Simulation summary

Cr₄MnFe₂ in I4/mmm, double counting: fixed, bands: r2scan, kelvin: 600
functional: r²SCAN+DMFT at 600 K with a fixed double counting, paramagnetic
PM-state E_gap (DMFT): 0.0 eV
maximum persistent local magnetic moment along one axis in the paramagnetic state (DMFT): 1.36 μ_B
largest equal-time local moment along one axis in DMFT: 2.31 μ_B